Computed values

r2SCANh run on Bi₈BeIr₇O₃₂ (space group P1, #1) finished: mass per unit volume = 9.73 g/cm^3, energy relative to the most stable decomposition products = 70 meV per atom
r2SCANh run on Mg₁₆SbS₁₅ (space group Fmm2, #42) finished: calculated band gap = 1.25 eV
DFT (r2SCAN) run on spinel ZnGa2O4 (space group Fd-3m), (100) surface finished: semilocal IP = 6.82 eV, electron affinity χ from a semilocal functional = 3.58 eV
DFT (r2SCAN) run on La₅Pt₂O₁₂ (space group C2/m, #12) finished: incompressibility = 137 GPa
DFT (r2SCAN) run on Zr₅Se₂S₄ (space group C2/m, #12), (010) facet finished: surface energy per unit area = 0.65 J/m2
hybrid DFT (HSE06) run on MgZnTeS (space group P3m1) finished: calculated band gap = 2.41 eV
r2SCAN+rVV10 run on K₂HgSnTe₄ (space group I4̄2m, #121), neutral mercury vacancy defect (v_Hg) finished: M_tot(with vacancy) − M_tot(pristine) = 0.00 μB
G0W0 from r2SCAN (with r2SCAN's spin-orbit coupling added) run on CaBiO₂Cl (space group P2₁/m, #11), gap: G0W0, wavelength: 589, thickness: 500 finished: calculated energy gap including spin-orbit interaction = 5.12 eV, calculated lowest direct gap minus fundamental gap (SOC included) = 0.32 eV